| formula | symmetry | functional | saturation magnetic polarisation Js [T] |
|---|---|---|---|
| Cr4FeAgSe8 | F-43m | r²SCAN | 0.27 |